Calculated properties

Na14Fe2O9 (P-1) by r2SCAN+U → number of electrons in occupied 3d states per Fe atom 6.2, occupied Fe 3d band center relative to the valence band maximum -3.69 eV, number of electrons in occupied 2p states per O atom 5.4, occupied O 2p band center relative to the valence band maximum -2.96 eV
Sc3InO2 (Pmmn, orthorhombic) by r2SCAN → number of electrons in occupied 2p states per O atom 4.9, normalized first moment of the occupied O 2p projected density of states about EF -6.45 eV
pyrochlore thulium stannate by r2SCAN → number of electrons in occupied 2p states per O atom 5.0, occupied O 2p band center relative to the valence band maximum -2.20 eV
calcium hexafluorophosphate (Ca(PF6)2) (P-4m2, tetragonal) by r2SCAN+rVV10 → number of electrons in occupied 3p states per P atom 0.8, occupied P 3p band center relative to the valence band maximum -5.32 eV, number of electrons in occupied 2p states per F atom 5.5, occupied F 2p band center relative to the valence band maximum -2.30 eV
Y2Ag3BiSe6 (C2/m) by r2SCAN → number of electrons in occupied 4d states per Ag atom 9.9, occupied Ag 4d band center relative to the valence band maximum -3.35 eV, number of electrons in occupied 4d states per Y atom 1.7, number of electrons in occupied 6s states per Bi atom 2.0, occupied Bi 6s band center relative to the valence band maximum -10.49 eV, number of electrons in occupied 6p states per Bi atom 2.3
Y2ScCu4Ge2Si2 (Immm, orthorhombic) by r2SCAN → number of electrons in occupied 4d states per Y atom 2.3, normalized first moment of the occupied Y 4d projected density of states about EF -2.94 eV, number of electrons in occupied 3d states per Sc atom 1.9, normalized first moment of the occupied Sc 3d projected density of states about EF -1.95 eV, number of electrons in occupied 3d states per Cu atom 9.7, normalized first moment of the occupied Cu 3d projected density of states about EF -3.53 eV
La2Ag3Sn6 (Cmcm, orthorhombic) by r2SCAN → number of electrons in occupied 5d states per La atom 2.3, normalized first moment of the occupied La 5d projected density of states about EF -2.14 eV, number of electrons in occupied 4f states per La atom 0.1, normalized first moment of the occupied La 4f projected density of states about EF -1.44 eV, number of electrons in occupied 4d states per Ag atom 9.8, normalized first moment of the occupied Ag 4d projected density of states about EF -5.14 eV
Y6C2O (C2/m, monoclinic) by r2SCAN+rVV10 → number of electrons in occupied 4d states per Y atom 1.9, normalized first moment of the occupied Y 4d projected density of states about EF -1.85 eV, number of electrons in occupied 2p states per C atom 3.3, normalized first moment of the occupied C 2p projected density of states about EF -2.25 eV, number of electrons in occupied 2p states per O atom 4.9, normalized first moment of the occupied O 2p projected density of states about EF -5.85 eV
BiInSn2S5 (Cmc21) by r2SCAN+rVV10 → number of electrons in occupied 6s states per Bi atom 2.0, occupied Bi 6s band center relative to the valence band maximum -10.13 eV, number of electrons in occupied 6p states per Bi atom 2.2, number of electrons in occupied 5s states per In atom 1.0, occupied In 5s band center relative to the valence band maximum -6.81 eV, number of electrons in occupied 5p states per In atom 1.6
BaAu2GaGe (P4/nmm, tetragonal) by r2SCAN → number of electrons in occupied 4p states per Ga atom 2.5, normalized first moment of the occupied Ga 4p projected density of states about EF -3.01 eV, number of electrons in occupied 4s states per Ge atom 1.7, normalized first moment of the occupied Ge 4s projected density of states about EF -8.22 eV, number of electrons in occupied 4p states per Ge atom 3.1, normalized first moment of the occupied Ge 4p projected density of states about EF -2.93 eV
K4NiO4 (P42/nmc, tetragonal) by r2SCAN+U → number of electrons in occupied 3p states per K atom 5.9, occupied K 3p band center relative to the valence band maximum -12.86 eV, number of electrons in occupied 3d states per Ni atom 7.9, occupied Ni 3d band center relative to the valence band maximum -4.33 eV, number of electrons in occupied 2p states per O atom 5.1, occupied O 2p band center relative to the valence band maximum -1.54 eV
Y6PtGe2Se3 (C2/m, monoclinic) by r2SCAN+rVV10 → number of electrons in occupied 4p states per Ge atom 3.3, normalized first moment of the occupied Ge 4p projected density of states about EF -1.65 eV, number of electrons in occupied 4p states per Se atom 4.7, normalized first moment of the occupied Se 4p projected density of states about EF -4.32 eV
C6H8Cl2CuN4 (P-1, triclinic) by r2SCAN+rVV10 → number of electrons in occupied 1s states per H atom 0.6, occupied H 1s band center relative to the valence band maximum -7.16 eV, number of electrons in occupied 3p states per Cl atom 5.6, occupied Cl 3p band center relative to the valence band maximum -1.82 eV
TlAs4O6Br (P6/mmm, hexagonal) by r2SCAN+rVV10 → number of electrons in occupied 6s states per Tl atom 2.0, occupied Tl 6s band center relative to the valence band maximum -2.79 eV, number of electrons in occupied 6p states per Tl atom 0.5, occupied Tl 6p band center relative to the valence band maximum -2.83 eV, number of electrons in occupied 4s states per As atom 1.4, occupied As 4s band center relative to the valence band maximum -7.47 eV
Y2Ir4GaSi3 (P-4m2) by r2SCAN → number of electrons in occupied 4d states per Y atom 2.0, normalized first moment of the occupied Y 4d projected density of states about EF -2.99 eV, number of electrons in occupied 5d states per Ir atom 8.1, normalized first moment of the occupied Ir 5d projected density of states about EF -3.36 eV, number of electrons in occupied 4s states per Ga atom 1.1, normalized first moment of the occupied Ga 4s projected density of states about EF -7.47 eV
Mg6AgSn (P4/mmm, tetragonal) by r2SCAN → number of electrons in occupied 4d states per Ag atom 9.9, normalized first moment of the occupied Ag 4d projected density of states about EF -5.27 eV, number of electrons in occupied 5s states per Sn atom 1.8, normalized first moment of the occupied Sn 5s projected density of states about EF -7.50 eV, number of electrons in occupied 5p states per Sn atom 4.2, normalized first moment of the occupied Sn 5p projected density of states about EF -2.76 eV
TmAgS2 (I41md, tetragonal) by r2SCAN → number of electrons in occupied 4d states per Ag atom 9.9, occupied Ag 4d band center relative to the valence band maximum -3.71 eV, number of electrons in occupied 5d states per Tm atom 1.8, number of electrons in occupied 3p states per S atom 4.8, occupied S 3p band center relative to the valence band maximum -3.48 eV
YZn3 (Cmcm, orthorhombic) by r2SCAN → number of electrons in occupied 4d states per Y atom 2.8, normalized first moment of the occupied Y 4d projected density of states about EF -1.92 eV, number of electrons in occupied 3d states per Zn atom 10, normalized first moment of the occupied Zn 3d projected density of states about EF -7.26 eV
NdAu3Al7 (R-3c) by r2SCAN → number of electrons in occupied 5d states per Nd atom 2.4, normalized first moment of the occupied Nd 5d projected density of states about EF -2.52 eV, number of electrons in occupied 5d states per Au atom 9.5, normalized first moment of the occupied Au 5d projected density of states about EF -6.05 eV, number of electrons in occupied 3p states per Al atom 2.2, normalized first moment of the occupied Al 3p projected density of states about EF -3.74 eV
AgIn4GaSe8 (P-42m) by r2SCAN+rVV10 → number of electrons in occupied 4d states per Ag atom 9.8, occupied Ag 4d band center relative to the valence band maximum -2.95 eV, number of electrons in occupied 5s states per In atom 1.0, occupied In 5s band center relative to the valence band maximum -6.25 eV, number of electrons in occupied 5p states per In atom 1.6, number of electrons in occupied 4s states per Ga atom 1.0
Ca6Sb3P (P21/c) by r2SCAN+rVV10 → number of electrons in occupied 5s states per Sb atom 1.8, occupied Sb 5s band center relative to the valence band maximum -8.07 eV, number of electrons in occupied 5p states per Sb atom 5.0, occupied Sb 5p band center relative to the valence band maximum -1.14 eV, number of electrons in occupied 3p states per P atom 5.0, occupied P 3p band center relative to the valence band maximum -1.63 eV
Sr2Bi2Ti2OF2 (I4/mmm) by r2SCAN → number of electrons in occupied 2p states per O atom 5.0, normalized first moment of the occupied O 2p projected density of states about EF -6.18 eV, number of electrons in occupied 2p states per F atom 5.8, normalized first moment of the occupied F 2p projected density of states about EF -7.17 eV
Ba2SrZn6 (P6/mmm, hexagonal) by r2SCAN → number of electrons in occupied 5p states per Ba atom 6.0, normalized first moment of the occupied Ba 5p projected density of states about EF -13.87 eV, number of electrons in occupied 3d states per Zn atom 10, normalized first moment of the occupied Zn 3d projected density of states about EF -7.37 eV
K2Ge3Br8 (C2/m, monoclinic) by r2SCAN+rVV10 → number of electrons in occupied 3p states per K atom 6.0, occupied K 3p band center relative to the valence band maximum -12.68 eV, number of electrons in occupied 4s states per Ge atom 2.0, occupied Ge 4s band center relative to the valence band maximum -5.94 eV, number of electrons in occupied 4p states per Ge atom 1.6, number of electrons in occupied 4p states per Br atom 5.4